Calculated properties

1. cubic ZnIrCrTi [#216]: WC magnetic moment per atom 0.7 μB per atom
2. cubic SnIrCoMg [#216]: DFT-LDA magnetic moment per atom 0.0 μB per atom
3. tetragonal ZnEuSbF [#129]: r²SCAN magnetic moment per atom 1.7 μB per atom
4. trigonal FeNaRb2H6 [#164]: BEEF-vdW magnetic moment per atom 0.1 μB per atom
5. tetragonal Pt6CrV [#123], -1.5% equibiaxial strain in (001): HSE (remark: doubtful: the cells may be in different spin or electronic states, so their differences needn't come from the stated change) magnetic moment per atom 0.6 μB per atom
6. tetragonal Ni2PdPt3Fe6 [#123]: r²SCAN magnetic moment per atom 1.8 μB per atom
7. triclinic Ni2Pt3Fe [#1], Cm-ordered: r2SCAN+rVV10 magnetic moment per atom 1.0 μB per atom
8. rhombohedral MnPbZnMgO6 [#146]: DFT-LDA magnetic moment per atom 0.3 μB per atom